Simulation summary

At the the study of adsorption in HSE06+D4 (starting from r²SCAN's structures) level, a (01-12) slab of geikielite (magnesium titanium trioxide) in R-3 shows an adsorption energy of OH by HSE06+D4 of 1.42 eV. According to the study of adsorption in HSE06+D4 (starting from r²SCAN+rVV10's structures), Pt3Se4(0001) in R-3m has an adsorption energy of OH by HSE06+D4 of 1.01 eV, an adsorption energy of O by HSE06+D4 of 2.29 eV and an adsorption energy of O less that of OH by HSE06+D4 of 1.27 eV.